Formula	Case	Theory	Remark	Adsorption energy (negative if bound) [eV]	E(adsorbate/surface) − E(surface) − ½E(F₂) [eV]
atomic F adsorbed on α-quartz SiO2(0001) with 9.7 F per nm²	coverage 0.70 per nm²	r²SCAN+rVV10	not checked against measurements; a bond of the surface opens	-0.95	-0.09